amorphous In-Zn oxide (In:Zn = 5:1), O atom (bonded to 3 In and 1 Zn; 3.46 Å from the defect) at interstitial H (charge -1; as a hydroxyl; nearest metals Zn at 2.2 Å, In at 2.3 Å, In at 2.6 Å, In at 2.8 Å and In at 3.4 Å) by LAK on r²SCAN geometries (remark: such values missed their lab check; a learned potential made the glass; it may ionize in a larger cell; metals trap two of the electrons, and in HSE06 such forms are almost never as stable as charge +1) => nuclear quadrupole coupling constant C_Q of ¹⁷O -1.07 MHz
amorphous indium-zinc oxide (1:5 In:Zn), O atom (bonded to 4 Zn; 2.91 Å from the defect) at an O vacancy holding two H (charge +2; as one H on metal and a hydroxyl; the missing O was bonded to 2 In and 2 Zn; nearest metals Zn at 1.8 Å, In at 2.4 Å, In at 2.4 Å, Zn at 2.8 Å and Zn at 3.6 Å) by LAK on r²SCAN geometries (remark: such values missed their lab check; a learned potential made the glass) => nuclear quadrupole coupling constant C_Q of ¹⁷O -1.74 MHz
amorphous indium-gallium oxide (2:1 In:Ga), O atom (bonded to 2 In and 2 Ga at 1.92 to 2.52 Å), defect-free, quenched sample 6 by DFT (r2SCAN) (remark: such values missed their lab check; a learned potential made the glass) => nuclear quadrupole coupling constant C_Q of ¹⁷O 2.99 MHz, quadrupolar asymmetry 0.85
amorphous In-Ga-Zn oxide (In:Ga:Zn = 1:2:1), O atom (bonded to 1 Ga and 2 Zn; 2.96 Å from the defect) at interstitial H (charge +1; as a hydroxyl; nearest metals Ga at 2.4 Å, Ga at 2.5 Å, In at 2.6 Å, Ga at 2.7 Å and In at 3.0 Å) by HSE06 on r²SCAN geometries (remark: such values missed their lab check; a learned potential made the glass) => nuclear quadrupole coupling constant C_Q of ¹⁷O 4.63 MHz
In-Ga-Zn oxide (amorphous, 3:1:1 metal atomic ratio), O atom (bonded to 2 In and 2 Zn at 1.94 to 2.40 Å), defect-free, quenched sample 8 by HSE06 on r²SCAN geometries (remark: such values missed their lab check; a learned potential made the glass) => nuclear quadrupole coupling constant C_Q of ¹⁷O 3.15 MHz
amorphous gallium-zinc oxide (1:5 Ga:Zn), O atom (of a hydroxyl; neighbours Zn at 2.02 Å (which has 4 O), Zn at 2.06 Å (4 O), Zn at 2.07 Å (2 O); H at 1.017 Å; 1.02 Å from the defect) at interstitial H (charge -1; as a hydroxyl; nearest metals Zn at 2.5 Å, Zn at 2.5 Å, Zn at 2.6 Å, Zn at 2.6 Å and Zn at 2.9 Å) by LAK on r²SCAN geometries (remark: such values missed their lab check; a learned potential made the glass; it may ionize in a larger cell; metals trap two of the electrons, and in HSE06 such forms are almost never as stable as charge +1; includes a lasting rearrangement of the glass; the sign means little, as η is near 1) => nuclear quadrupole coupling constant C_Q of ¹⁷O -2.81 MHz, quadrupolar asymmetry 0.97
amorphous gallium-zinc oxide (1:1 Ga:Zn), O atom (bonded to 1 Ga and 2 Zn at 1.83 to 1.91 Å), defect-free, quenched sample 3 by DFT (r2SCAN) (remark: such values missed their lab check; a learned potential made the glass) => nuclear quadrupole coupling constant C_Q of ¹⁷O 6.11 MHz, quadrupolar asymmetry 0.54
In-Ga-Zn oxide (amorphous, 2:1:3 metal atomic ratio), O atom (bonded to 2 In and 2 Zn; 3.56 Å from the defect) at interstitial H (charge -1; as a hydroxyl; nearest metals Zn at 2.4 Å, Zn at 2.5 Å, Ga at 2.5 Å, In at 2.8 Å and Ga at 3.0 Å) by DFT (r2SCAN) (remark: such values missed their lab check; a learned potential made the glass; metals trap two of the electrons, and in HSE06 such forms are almost never as stable as charge +1; includes a lasting rearrangement of the glass) => nuclear quadrupole coupling constant C_Q of ¹⁷O -3.01 MHz, quadrupolar asymmetry 0.62
amorphous indium-gallium oxide (1:1 In:Ga), O atom (bonded to 2 In and 1 Ga; 3.85 Å from the defect) at an O vacancy holding one H (charge +1; as H on metal; the missing O was bonded to 3 In and 1 Ga; nearest metals Ga at 1.9 Å, In at 2.3 Å, In at 2.6 Å, In at 2.7 Å and Ga at 3.6 Å) by DFT (r2SCAN) (remark: such values missed their lab check; a learned potential made the glass) => nuclear quadrupole coupling constant C_Q of ¹⁷O 5.74 MHz, quadrupolar asymmetry 0.43
amorphous In-Zn oxide (In:Zn = 1:1), O atom (bonded to 2 In and 2 Zn; 3.23 Å from the defect) at an O vacancy with one H 4.2 Å away (charge +1; as H on metal; the missing O was bonded to 3 In and 1 Zn; the metals nearest to the vacant site are In at 2.0 Å, In at 2.3 Å, In at 2.5 Å, Zn at 2.6 Å and Zn at 2.6 Å) by LAK on r²SCAN geometries (remark: such values missed their lab check; a learned potential made the glass) => nuclear quadrupole coupling constant C_Q of ¹⁷O -2.06 MHz
amorphous indium-gallium oxide (1:2 In:Ga), O atom (bonded to 1 In and 2 Ga; 2.43 Å from the defect) at an O vacancy holding one H (charge +1; as H on metal; the missing O was bonded to 2 In and 2 Ga; nearest metals Ga at 1.9 Å, In at 2.1 Å, In at 2.3 Å, Ga at 2.5 Å and Ga at 3.7 Å) by HSE06 on r²SCAN geometries (remark: such values missed their lab check; a learned potential made the glass; the structure isn't a minimum in HSE06) => nuclear quadrupole coupling constant C_Q of ¹⁷O 5.29 MHz
amorphous indium-gallium oxide (3:1 In:Ga), O atom (bonded to 3 In and 1 Ga at 1.94 to 2.38 Å), defect-free, quenched sample 5 by DFT (r2SCAN) (remark: such values missed their lab check; a learned potential made the glass) => nuclear quadrupole coupling constant C_Q of ¹⁷O -1.98 MHz, quadrupolar asymmetry 0.21